Calculated properties

DD-PBE0 on HSE06 geometries run on wurtzite AlN in P63mc, S-for-N substitution neighboring a Ge-for-Al substitution, Q = +1, S = 1/2, point group ~Cs (remark: this charge is never the stable one) finished: net spin on all the Al atoms = 0.17 electrons, net spin on all the Ge atoms = 0.34 electrons, net spin on all the N atoms = 0.49 electrons, net spin on all the S atoms = 0.00 electrons